Calculated properties

According to HSE06 hybrid DFT, Na₃MnIn₃Cl₈ (space group No. 166) has a sizes of the largest moments within atomic spheres (Mn) of 4.52 μB.

At the r2SCAN meta-GGA level, the Mössbauer hyperfine parameters of 193Ir in NpIrAl₄Si₂ (space group No. 123) shows an isomer shift against Ir metal (Ir) of 1.03 mm/s.